First-principles data

compound  space group  case  method  remark  isotropic part of the ¹¹⁵In hyperfine interaction [MHz]  anisotropic ¹¹⁵In hyperfine interaction constant b (A∥ = a + 2b) [MHz]
bixbyite In2O3  Ia-3  N on O's site next to interstitial H, charge +1, spin 1/2, about C1 symmetry, nucleus: In with 5 O at 2.14 to 2.32 Å and 1 N at 2.15 Å, 2.15 Å from the atom with the most spin  r2SCAN on HSE06 geometries  this charge is never the stable one; the isotropic part lacks core polarization  -201  -3.38